Simulation summary

1. orthorhombic Mo₂C: r2SCAN0 heat of formation -0.10 eV atom⁻¹ [lab value: formation enthalpy -52.3 kJ/mol (orthorhombic, 298 K)]
2. orthorhombic CsSmGeSe₄ in #19: PBE+D3 heat of formation -1.17 eV atom⁻¹
3. monoclinic K₃Cr₂P₃S₁₂ in #14: revTPSS (remark: it relaxed far from the starting structure) heat of formation -0.77 eV atom⁻¹
4. orthorhombic Ba₂BiFeS₅ in #62: r2SCANh heat of formation -1.48 eV atom⁻¹